formula, space group, system, method, remark, result
hematite (Fe2O3), -, "diffusion of interstitial O, path: the easiest", r²SCAN+U on a learned potential's paths, -, migration barrier 1.00 eV
yttrium tin antimonide (Y10Sn3Sb3), #189, "(10-10) face, SnSb-terminated, with 2 Y beneath", r2SCAN, -, outer atoms move out from slab middle (Sb) 0.02 Å; outer atoms move out from slab middle (Sn) 0.04 Å
magnesium cobalt oxide (Mg5CoO6), #12, "(111) face, Mg2O2-terminated, with MgCoO2 beneath, from the bulk band edges", r²SCAN+U, -, electron affinity 1.3 eV
ordered ferroelectric HfZrO4, -, "diffusion of interstitial H, q=-1", r2SCAN, -, migration barrier (along [0 0 1]) 0.74 eV; upper bound on the migration barrier (within the (0 1 0) plane) 1.85 eV; upper bound on the migration barrier (in all three dimensions) 1.98 eV
BiBO3, #14, B vacancy (V(B)), r²SCAN with HSE06 band edges, -, unpaired electrons (charge +2) 1; unpaired electrons (charge +1) 0.00; unpaired electrons (charge -1) 0.00; unpaired electrons (charge -3) 0.00
cesium bismuth oxide (Cs3BiO3), #198, "(100) face, O-terminated, with Cs, BiO and Cs2O beneath, from the bulk band edges", HSE06, -, ionization energy 5.0 eV
perovskite CaZrS3, -, "H interstitial (H(i)), in the growth limit that most favours this defect", r²SCAN with HSE06 band edges, -, formation energy with Fermi level at valence band top (charge +1) -0.30 eV; formation energy with Fermi level at valence band top (charge -1) 3.54 eV
RbLaW2O8, C2/m, "F on O's site, site 4i at 0.08 0 0.91", r²SCAN with HSE06 band edges, -, unpaired electrons (charge +1) 0.00; unpaired electrons (charge 0) 1; unpaired electrons (charge -1) 0.00
Na2ZrBr6, P-31m, -, r²SCAN+rVV10, -, exfoliation energy 9.8 meV/Å²; exfoliation energy 47 meV/atom; exfoliation energy from a better stacking 10.4 meV/Å²; layer ionisation energy 7.78 eV
calcium magnesium arsenide (Ca2MgAs2), #36, "Mg self-interstitial (Mg(i)), in the growth limit that most favours this defect", r²SCAN+rVV10 with HSE06 band edges, further charges may be stable, formation energy with Fermi level in mid gap 0.29 eV
intermetallic Li2Ca(110), #227, "terminated by half a plane of Li, with LiCa beneath", r2SCAN, -, surface energy 0.5 J/m2
InSb2S4Cl, #12, "Sb vacancy (V(Sb)), most favourable growth environment for this defect, position 4i, (x, y, z) = (0.45, 0, 0.22)", r²SCAN+rVV10 with HSE06 band edges, -, formation energy with Fermi level in mid gap 0.75 eV